First-principles data

Ni2 Pr1 Si2(112) surface (space group I4/mmm, tetragonal), without spin polarization
functional: r2SCAN
surface formation energy: 1.6 J m⁻²

Ac2 Bi1 O2(102) surface (space group I4/mmm, tetragonal)
functional: r2SCAN
surface formation energy: 0.7 J m⁻²

In2 La5(110) surface (space group C2/c, monoclinic)
functional: r2SCAN
surface formation energy: 0.8 J m⁻²

I6 Ti1 V1(101̄0) surface (space group P3̄1m, trigonal)
functional: r2SCAN
surface formation energy: 0.0 J m⁻²

Na8Tl7Ni8GeF48 (space group C2), (11-1) surface
functional: r2SCAN
remark: may be polar
surface formation energy: 0.5 J m⁻²

H1 Sb1 Ti3(111) surface (space group Pm3̄m, cubic)
functional: r2SCAN
surface formation energy: 1.3 J m⁻²

half-Heusler MgPdSb(100) surface (space group F4̄3m, cubic)
functional: r2SCAN
surface formation energy: 1.0 J m⁻²

As1 S1 Y2(101̄4) surface (space group R3̄m, rhombohedral)
functional: r2SCAN+rVV10
surface formation energy: 0.9 J m⁻²

Pt4 Ta1(301) surface (space group I4/m, tetragonal)
functional: r2SCAN
surface formation energy: 2.0 J m⁻²

Cs3 I1 O5(221) surface (space group Cmcm, orthorhombic)
functional: r2SCAN
surface formation energy: 0.3 J m⁻²

In1 Ni2 Zr2(310) surface (space group P4/mbm, tetragonal), without spin polarization
functional: r2SCAN
surface formation energy: 1.9 J m⁻²

Be17 Mg2(213̄1) surface (space group R3̄m, rhombohedral)
functional: r2SCAN+rVV10
surface formation energy: 2.0 J m⁻²

Al13 Rh4(310) surface (space group C2/m, monoclinic)
functional: r2SCAN
surface formation energy: 1.3 J m⁻²

Al6 Cu5(001) surface (space group Immm, orthorhombic)
functional: r2SCAN
surface formation energy: 1.0 J m⁻²

WC-type vanadium(III) nitride(112̄1) surface (space group P6̄m2, hexagonal)
functional: r2SCAN
surface formation energy: 3.6 J m⁻²

Au1 Si1(010) surface (space group Pnma, orthorhombic)
functional: r2SCAN+rVV10
surface formation energy: 0.9 J m⁻²

Al15 Cu16 S16 Sb1 Se16(203̄) surface (space group C2, monoclinic)
functional: r2SCAN
surface formation energy: 0.5 J m⁻²

MgHfB4 (space group P6/mmm), (0001) surface
functional: r2SCAN
surface formation energy: 1.6 J m⁻²

Au2 Ba1 In2(101) surface (space group Pnma, orthorhombic)
functional: r2SCAN
surface formation energy: 0.7 J m⁻²

Sc2Al (space group P63/mmc), (11-20) surface
functional: r2SCAN+rVV10
surface formation energy: 1.4 J m⁻²

Ho1 Pr2 Si2(201) surface (space group P4/mbm, tetragonal)
functional: r2SCAN
surface formation energy: 1.2 J m⁻²

Co3 Fe2 Th1(130) surface (space group Cmmm, orthorhombic)
functional: r2SCAN
surface formation energy: 1.9 J m⁻²

beta-magnesium silver antimonide(111) surface
functional: r2SCAN
surface formation energy: 0.5 J m⁻²

Mg1 Ni1 O4 Si1(110) surface (space group Imma, orthorhombic)
functional: r2SCAN+U
surface formation energy: 1.9 J m⁻²

Hf2Rh5Ga (space group Pbam), (201) surface
functional: r2SCAN
surface formation energy: 2.2 J m⁻²

trichromium dicarbide(001) surface (space group Cmcm, orthorhombic)
functional: r2SCAN
surface formation energy: 2.2 J m⁻²

La2 Ni4 Sb3 Sn1(201) surface (space group P4̄m2, tetragonal), without spin polarization
functional: r2SCAN
surface formation energy: 1.0 J m⁻²

Ba7 K1 O32 W8(010) surface (space group P1, triclinic)
functional: r2SCAN
surface formation energy: 0.4 J m⁻²

NiZnGa4 (space group I4/mcm), (100) surface, no spin
functional: RPBE
surface formation energy: 0.7 J m⁻²

N2 Na1 Ta1(114) surface (space group I4̄2d, tetragonal)
functional: r2SCAN
remark: may be polar
surface formation energy: 1.9 J m⁻²

C8 Hf15 N8 Ta1(101̄) surface (space group P1, triclinic)
functional: r2SCAN
surface formation energy: 2.7 J m⁻²

Co4 Ni1 Zr5(101) surface (space group P4/mmm, tetragonal)
functional: r2SCAN
surface formation energy: 2.3 J m⁻²